Simulation summary

When the gas-phase dissociation SeH(NHMe)⁺ → Se(NHMe)⁺ + H is calculated with ωB97M-V//ωB97X-D3(BJ) (remark: not checked against measurements), the dissociation energy (T = 0 K) is 2.82 eV.
When the gas-phase reaction SbH2(SiMe3) → SbH2 + SiMe3 is calculated with r²SCAN-D4//PBE0-D3(BJ), the bond dissociation energy at 298 K (as an enthalpy) is 238.8 kJ/mol.
We ran HSE06 on substitutional nitrogen on the oxygen site in cassiterite (tin dioxide) (charge +2, spin 1/2, about C1 symmetry, nucleus: Sn with 6 O at 1.99 to 2.29 Å, 3.3 Å from the atom with the most spin) (remark: this charge is never the stable one) and found that its Voronoi atomic spin population ρ is 0.007 electrons, its PAW-sphere s spin population of the atom is 0.002 electrons, its p-projected spin magnetization within the atom's PAW sphere is 0.004 electrons and its d-orbital spin population in the atom's PAW sphere is 0.004 electrons.
We ran HISS on a near-interface O vacancy with N incorporated in an amorphous Al₂O₃/bixbyite In₂O₃(001) stack (7.3 Å past interface 1 into the bixbyite In₂O₃) (remark: one site in one model; shallow levels aren't counted; includes a wider rearrangement of the stack) and found that its lowest-energy charge state when the Fermi level lies at the valence band edge of bixbyite In₂O₃ is 3 e and its lowest-energy charge state when the Fermi level lies at the conduction band edge of bixbyite In₂O₃ is -1 e.
We ran r²SCAN+rVV10//rev-vdW-DF2 on the reaction Al(CH3CH(CH2)CH3)(EtCp)* → Al(CH3CH(CH2)CH3)* + (EtCp)* on Al/Ir-terminated IrAl(110) (remark: the same calculation in rev-vdW-DF2 missed its lab check) and found that its activation energy from the adsorbed reactant is 0.35 eV.
When gaseous Rh(iPr-amd) (name: (N,N'-diisopropylacetamidinato)rhodium) is calculated with PBE0-D3(BJ)//ωB97X-D3(BJ) (remark: not checked against measurements; a ground state's spin is unsure), the vertical ionization energy is 6.15 eV, the IE_ad is 5.96 eV, the electron affinity (adiabatic) is 0.45 eV and the vertical electron detachment energy of the anion is 0.60 eV.
We ran HSE06 on Cl_i defect in amorphous In-Ga oxide, cation ratio In:Ga = 2:1 (averaged over sites, E_F = CBM, ½Cl₂ reference) (remark: a learned potential made the glass; not checked against measurements) and found that its energy of formation for charge state -1 is -0.27 eV.
We ran r²SCAN on polar orthorhombic (Pca21) ZrO₂ with Y on 6.25% of the cation sites and Ta on 6.25% of the cation sites (zero stress, one Zr₂₈Y₂Ta₂O₆₄ SQS supercell, coherent switching, oxygen moving across the cation planes, Pbcm pathway) (remark: the same calculation in r2SCAN+rVV10 missed its lab check; real films switch at far lower fields) and found that its forward-switching intrinsic E_c, from the steepest gradient of the energy–polarization path is 14.7 MV/cm and its theoretical intrinsic coercivity from the steepest slope of the polarization-reversal path, backward is 14.8 MV/cm.